Computed values

## Cd₃InCr₈AsSe₃S₁₂ (space group Pm, no. 6), (001) facet
r2SCAN results
remark: may be polar
surface formation energy: 0.77 J m⁻²

## LiV₈O₁₂ (space group Cc, no. 9)
r²SCAN+U results
shear modulus G: 61 GPa
tensile modulus: 163 GPa